Computed values

At the DFT (r2SCAN) level, MgNiSn2 (space group Cmmm, orthorhombic) shows a formation energy of -0.12 eV/atom.

At the DFT (r2SCAN) level, MoNi12Zn3 (space group P4/mmm) shows a formation energy of -0.10 eV/atom.

At the DFT (r2SCAN) level, CuSb3(PO4)6 (space group R3) shows a formation energy of -1.95 eV/atom.

At the DFT (r2SCAN) level, Ce3Pt4 (space group R-3, rhombohedral) shows a formation energy of -1.18 eV/atom.

According to DFT (r2SCAN), BaPt2Zn2 (space group I4/mmm, tetragonal) has a formation energy of -0.71 eV/atom.

At the DFT (r2SCAN) level, AlGe (space group P-1, triclinic) shows a formation energy of 0.05 eV/atom.

At the DFT (r2SCAN) level, LaScMgGa (space group F-43m, cubic) shows a formation energy of -0.33 eV/atom.

According to DFT (r2SCAN), Pd3Pt4Zn (space group C2/m, monoclinic) has a formation energy of -0.20 eV/atom.

According to r2SCAN+U, KTl2NpBr6 (space group P21/c, monoclinic) has a formation energy of -1.59 eV/atom.

According to r2SCAN+rVV10, Rb2TiSb2Se6 (space group C2/m) has a formation energy of -0.93 eV/atom.

At the DFT (r2SCAN) level, Ba3PdSn2O9 (space group P-3m1, trigonal) shows a formation energy of -2.14 eV/atom.

At the DFT (r2SCAN) level, LaCu2Al10 (space group Fmmm, orthorhombic) shows a formation energy of -0.22 eV/atom.

At the r2SCAN+rVV10 level, La6MnSb15 (space group Imm2, orthorhombic) shows a formation energy of -0.87 eV/atom.

According to DFT (r2SCAN), Nb4GaGeC2 (space group P-6m2) has a formation energy of -0.59 eV/atom.

At the DFT (r2SCAN) level, Hf3Zr3GaSb2 (space group P-62m, hexagonal) shows a formation energy of -0.70 eV/atom.

At the DFT (r2SCAN) level, NaBi2IrO6 (space group P21/c, monoclinic) shows a formation energy of -1.27 eV/atom.